1. bare copper(111), reaction SiMe2(NMe2)2 → C6H17N2Si* + H* (by C-H scission; SiMe2(NMe2)2 = bis(dimethylamino)dimethylsilane), surface cell area 0.88 nm²: r2SCAN+rVV10 (remark: this method missed its lab check on barriers) transition-state energy relative to the adsorbed state 1.09 eV, transition-state energy referenced to the reactants at infinite separation -0.06 eV